## pristine (110) surface of rutile SnO2, ordered monolayer of the phosphonic acid C11H25O4P (R-PO(OH)2 → RPO3H* + H*, R = 11-hydroxyundecyl, H* on a surface anion), 2.33 molecules per nm², 1 per cell
BEEF-vdW on rev-vdW-DF2 geometries results
remark: this kind of calculation missed its lab check; sensitive to the slab's thickness; such changes were mostly too negative; protons moved, so the layer isn't quite the equation's product
ΔWF upon coating (vacuum-level offset, band bending not included): -1.15 eV

## clean Ru(10-10) single-crystal surface, ordered monolayer of the amine C4H11N (R-NH2 → RNH2*, R = butyl), 3.49 molecules per nm², 2 per cell
BEEF-vdW on rev-vdW-DF2 geometries results
remark: this kind of calculation missed its lab check; such changes were mostly too negative
work function shift relative to the uncoated surface: -2.51 eV

## clean Au(111) single-crystal surface, ordered monolayer of the phosphonic acid C11H23O3P (R-PO(OH)2 → RPO3H* + ½ H2, R = undec-10-enyl), 3.43 molecules per nm², 1 per cell
BEEF-vdW on rev-vdW-DF2 geometries results
remark: this kind of calculation missed its lab check; such changes were mostly too negative; without the herringbone reconstruction
work function shift relative to the uncoated surface: -0.42 eV

## bare CoSi2(111), ending in a Si-Co-Si trilayer, ordered monolayer of the carboxylic acid C13H26O2 (R-COOH → RCOO* + ½ H2, R = dodecyl), 5.47 molecules per nm², 2 per cell
r²SCAN+rVV10 on rev-vdW-DF2 geometries results
remark: this kind of calculation missed its lab check; such changes were mostly too negative; includes a rearrangement of the surface
work function shift relative to the uncoated surface: -2.16 eV